crystal & symmetry & system & method & remark & top zone-centre optical mode [cm-1] \\
\hline
ordered Cd$_2$Ta$_{0.5}$Nb$_{0.5}$N$_3$ & C2 & - & GGA-PBEsol & without LO-TO splitting & 759 \\
Ca$_2$NiPt$_3$ & R$\bar{3}$m & - & HSE & without LO-TO splitting & 244 \\
ditantalum silicide & I4/mcm & - & PET-OMAD-S (machine-learned potential) & without LO-TO splitting & 408 \\
K5H4Br & Immm & on the lattice of K5H4Cl & GGA-PBEsol & without LO-TO splitting & 725 \\